Simulation summary

[DFT (PBEsol)] ordered Hf₀.₇₅Zr₀.₂₅S₂, 2D form (remark: doubtful): conduction-band effective mass = 0.46 m_0
[rSCAN] Ti2Br3Cl5 in P1 (remark: doubtful): hole conductivity effective mass (directional harmonic mean) = 3.380 m_0
[r2SCAN+D3(BJ)] monoclinic Sn₃SSe₅ in Cm, 2D form, 4 layers: mean NN distance = 2.664 Å, out-of-plane distance between the outermost atoms = 21.81 Å, avg. interlayer spacing = 6.206 Å
[optB88-vdW] (001)-oriented anatase-type ZrO₂ surface, 10.7 Å film: surface energy per unit area = 1.4 J m⁻²; vs observed: ZrO2 (monoclinic, P21/c): mean surface energy 3.4 J/m² (surface enthalpy, anhydrous surface, averaged over facets, calorimetry on nanoparticles)
[WC] (0001)-oriented rhombohedral Ga₂Se₃ surface in R3̄c, 8.8 Å film: calculated smallest valence-to-conduction band gap at the same k-point = 0.690 eV; vs observed: bulk Ga2Se3 (α, sphalerite, F-43m): smallest direct gap 2.1 eV
[r2SCAN+D3(BJ)] hexagonal ordered In₀.₅Ga₀.₅Te in P6₃mc, 2D form, 1 layer (remark: doubtful): IP = 5.5 eV
[rev-vdW-DF2] (100)-oriented orthorhombic Cu₂GeTe₃ surface in Imm2, 4.3 Å film: IP = 4.6 eV
[optB88-vdW] L12 TaIr3 in Pm-3m, (111) surface, 9.1 Å film (remark: doubtful: it includes the strain energy of another functional's geometry): surface energy per unit area = 3.1 J m⁻²
[DFT (PBEsol)] trigonal MgYAg in P31m, Au_Ag center (9-fold site), 1 in 9: near-Fermi-level density of states (DOS, window half-width ≈ 0.4 eV) = 0.836 states/eV per atom
[DFT-LDA] orthorhombic ZrSnO₄ in Cmmm, Sb_Sn center, 1 in 4: cell parameter a = 6.768 Å, unit-cell parameter b = 6.829 Å, c lattice constant = 3.213 Å, mean dopant–neighbour distance over the 6 closest atoms = 2.083 Å, atomic volume change ΔΩ/Ω0 = 0.892 %
[r2SCAN+D3(BJ)-ATM] (100)-oriented orthorhombic TiAl₂ surface in Cmmm, 5.9 Å film: vacuum work function = 4.2 eV
[PET-MAD-S 1.6 (machine-learned potential)] In3Al2P5 in Imm2: formation enthalpy = -0.5 eV per atom
[DFT (PBEsol)] MoSTe, sheet: cell parameter a = 3.310 Å, out-of-plane distance between the outermost atoms = 3.366 Å
[rSCAN] hexagonal Bi₂Si₃O₉ in P6₃/m, Pb_Bi center, 1 in 4: calculated largest gap near EF = 3.289 eV, calculated highest occupied to lowest unoccupied eigenvalue gap = 0.040 eV
[r2SCAN meta-GGA] ThCr2Si2-type BaPd₂As₂, neutral Bᵢ center, 25-atom cell (remark: doubtful: the average over energy may be far from the value at the Fermi level itself, and can even change the other way): near-Fermi-level density of states (DOS, window half-width ≈ 0.4 eV) = 0.401 states/eV per atom
[r2SCAN meta-GGA] Mg2Cu3Si in P63/mmc, (10-10) surface, 8.6 Å film: surface energy per unit area = 1.3 J m⁻²
[DFT-LDA] (101̄0)-oriented rhombohedral NiPt surface in R3̄m, 3.8 Å film: calculated Eg = 0.0 eV; vs observed: bulk Pt0.5Ni0.5 (alloy, disordered fcc, Fm-3m): band gap 0 eV (a metal, no gap)
[DFT (PBEsol)] LaZn2Pt3 in Cmmm: density ρ = 13.35 g/cm³, mean NN distance = 2.692 Å, cell parameter a = 5.248 Å, unit-cell parameter b = 9.373 Å, c lattice constant = 4.323 Å, average distance from Zn to its 6 nearest neighbors = 2.618 Å
[DFT (PBEsol)] trigonal ordered W₀.₅Mo₀.₅N in P3m1, S_N center (site 3 of 4), 1 in 16: cell parameter a = 5.725 Å, c lattice constant = 5.730 Å, mean dopant–neighbour distance over the 6 closest atoms = 2.351 Å, atomic volume change ΔΩ/Ω0 = 2.670 %
[DFT (PBEsol)] tetragonal SrCa₆Pb in P4/mmm, neutral V_Pb center, 32-atom cell: near-Fermi-level density of states (DOS, window half-width ≈ 0.4 eV) = 0.979 states/eV per atom
[DFT-LDA] Sn, (111) slab, about 8 Å thick: near-Fermi-level density of states (DOS, window half-width ≈ 0.2 eV) = 0.465 states/eV per atom
[r2SCAN0] monoclinic ordered Cs₀.₅Rb₀.₅GeBr₃ in Pm: calculated largest gap near EF = 4.913 eV, calculated highest occupied to lowest unoccupied eigenvalue gap = 4.913 eV
[DFT (PBE)] hexagonal TiSiC₂ in P6₃mc: cell parameter a = 3.237 Å, c lattice constant = 10.41 Å
[PET-MAD-S 1.6 (machine-learned potential)] (112̄0)-oriented trigonal Sn₃CGe₂ surface in P3m1, 8.3 Å film: surface energy per unit area = 0.7 J m⁻²